DFT results

According to r²SCAN+D3(BJ), TaW3S8 [Pmm2] (+2% biaxial strain in the (010) plane) has a theoretical band gap E_g of 0.00 eV. At the LDA level, ordered WTiSe₀.₅S₀.₅Te₃ [Pm, #6] shows a theoretical band gap E_g of 0.00 eV. At the HSEsol level, a freestanding sheet of TiSnS₄ (biaxially strained in plane by +1.2%) shows a theoretical band gap E_g of 0.81 eV. At the PBE level, ScYN2 [P4/mmm] (remark: doubtful: the gap is so narrow that the bands may be crossed or inverted) shows a theoretical band gap E_g of 0.07 eV.